Calculated properties

## a Si vacancy near the interface of SiO2 on 4H-SiC(11-20), 5.3 Å into the 4H-SiC from interface 2, at a site bonded to 4 C
HSE06 results
remark: one site in one model
net spin magnetic moment in charge state -3: 1 Bohr magnetons
d_min(C–C) across the vacancy, q = -3: 3.29 angstrom
Hirshfeld spin on the main spin-bearing atom, C, q = -3: 0.56 Bohr magnetons

## interstitial hydrogen near the interface between amorphous SiO₂ and amorphous InGaZnO₄ in model 2, amorphous SiO₂ layer, 0.9 Å away from interface 2, bonded to 1 oxygen when the charge is +1 and to 1 zinc when it is -1
HSE06 results
remark: one site in one model; its depth differs with its charge
net spin magnetic moment in charge state +1: 0.00 Bohr magnetons
nearest-neighbor distance of the H atom, to O, charge state +1: 0.967 angstrom
IAO charge of the H atom, charge state +1: 0.35 e